DFT results

* InSbSeTe2 [Imm2]: PBEsol maximum first-shell bond length around indium 3.165 Å
* monoclinic In2Ga3AlAs6 [Cm, no. 8], (001) plane strained biaxially by +1.5%: PBEsol maximum first-shell bond length around indium 2.638 Å, out-of-plane strain normal to (001) -1.205 %
* In3GaAl2N6 [Cm], +1.2% biaxial strain in the (001) plane: PBEsol maximum first-shell bond length around indium 2.205 Å, out-of-plane strain normal to (001) -1.021 %
* InPO4 [Pnma], +2.4% uniaxial strain along [010]: r2SCAN maximum first-shell bond length around indium 2.312 Å, mean transverse strain ε_trans -0.591 %
* Sc4InN5 [C2/m], +0.8% uniaxial strain along [001]: PBEsol maximum first-shell bond length around indium 2.319 Å, mean transverse strain ε_trans -0.155 %
* monoclinic ordered In0.5Ga0.5ClBr [C2/m, no. 12], (100) plane strained biaxially by +1%: rev-vdW-DF2 maximum first-shell bond length around indium 3.739 Å, out-of-plane strain normal to (100) -1.078 %
* orthorhombic InAuO [Cmme, no. 67], (001) plane strained biaxially by -0.75%: PBE maximum first-shell bond length around indium 2.395 Å, out-of-plane strain normal to (001) 1.315 %
* Mg2AuIn [Pmm2], -2% biaxial strain in the (010) plane: PBE maximum first-shell bond length around indium 3.392 Å, out-of-plane strain normal to (010) 1.529 %
* monoclinic In5AlP6 [Pm, no. 6], (001) plane strained biaxially by -1%: PBE maximum first-shell bond length around indium 2.600 Å, out-of-plane strain normal to (001) 0.554 %
* orthorhombic ordered InTe0.5S0.5 [Ama2, no. 40], under an applied pressure of 4 GPa: LDA maximum first-shell bond length around indium 4.042 Å, ΔV/V -10.05 %
* monoclinic In5GaP2Sb4 [Cm, no. 8], (001) plane strained biaxially by +2%: PBE maximum first-shell bond length around indium 2.935 Å, out-of-plane strain normal to (001) -1.186 %
* monoclinic ordered InBr0.25Cl0.25I0.5 [Cm, no. 8], under an applied pressure of 1 GPa: PBEsol maximum first-shell bond length around indium 3.672 Å, ΔV/V -4.176 %